{"formula": "hexagonal Ti₁₆Ge₅N₁₂ (0001) surface", "sg": "P6̄m2", "xc": "r²SCAN", "molecular H₂O adsorption energy (DFT, r2SCAN) [eV]": -0.11}
{"formula": "PbLa3Sb4Se4S8", "sg": "P1", "case": "(100) surface", "xc": "r²SCAN", "molecular H₂O adsorption energy (DFT, r2SCAN) [eV]": -0.85}